Q: What does PET-OMat-S (machine-learned potential) give for orthorhombic Fe₂Co₃PtNi₂ (space group Pmmm)?
A: The G_VRH is 90.87 GPa, the Young's modulus (Voigt–Reuss–Hill average) is 233.3 GPa, the isotropic Poisson ratio (VRH) is 0.284, the longitudinal wave velocity of the polycrystalline aggregate is 5.314 km/s, the vt (polycrystal) is 2.919 km/s and the Debye temperature from elastic constants is 426.8 K.

Q: What does rev-vdW-DF2 give for trigonal nickel bromide (space group P3̄m1)?
A: The G_VRH is 14.86 GPa, the Young's modulus (Voigt–Reuss–Hill average) is 37.76 GPa, the elastic stiffness constant C11 is 85.66 GPa, the elastic stiffness constant C12 is 24.97 GPa, the elastic stiffness constant C13 is 10.70 GPa and the elastic stiffness constant C33 is 26.95 GPa.

Task: estimate the MACE-MPA-0 (machine-learned potential) result for trigonal Mg₃HgSeSTe₂ (space group P3m1).
Answer: G_VRH 14.07 GPa, Young's modulus (Voigt–Reuss–Hill average) 37.67 GPa, elastic stiffness constant C11 61.33 GPa, elastic stiffness constant C12 33.47 GPa, elastic stiffness constant C13 25.92 GPa and elastic stiffness constant C33 57.81 GPa

Task: estimate the MACE-MPA-0 (machine-learned potential) result for CaCu2PbSe4 (space group I-4).
Answer: G_VRH 4.52 GPa, Young's modulus (Voigt–Reuss–Hill average) 13.07 GPa, elastic stiffness constant C11 47.77 GPa, elastic stiffness constant C12 39.68 GPa, elastic stiffness constant C13 39.35 GPa and elastic stiffness constant C33 43.54 GPa

Q: What does PET-OMat-S (machine-learned potential) give for La3AlB (space group Pm-3m) (on the lattice of La3AlC)?
A: The G_VRH is 17.58 GPa, the Young's modulus (Voigt–Reuss–Hill average) is 47.43 GPa, the elastic stiffness constant C11 is 75.49 GPa, the elastic stiffness constant C12 is 40.87 GPa, the elastic stiffness constant C44 is 17.75 GPa and the isotropic Poisson ratio (VRH) is 0.349.

Task: estimate the PBEsol result for rhombohedral PbSnTe₂ (space group R3̄m).
Answer: G_VRH 29.36 GPa, Young's modulus (Voigt–Reuss–Hill average) 72.57 GPa, elastic stiffness constant C11 83.42 GPa, elastic stiffness constant C12 18.73 GPa and elastic stiffness constant C13 35.01 GPa

Task: estimate the PET-OMat-S (machine-learned potential) result for orthorhombic NiAg₃ (space group Pmm2).
Answer: G_VRH 27.20 GPa, Young's modulus (Voigt–Reuss–Hill average) 75.21 GPa, isotropic Poisson ratio (VRH) 0.383, longitudinal wave velocity of the polycrystalline aggregate 3.800 km/s, vt (polycrystal) 1.657 km/s and Debye temperature from elastic constants 221.0 K

Q: What does SevenNet-0 (machine-learned potential) give for orthorhombic Ba₂CaFeO₄ (space group Pmmm)?
A: The G_VRH is 37.31 GPa and the Young's modulus (Voigt–Reuss–Hill average) is 95.04 GPa.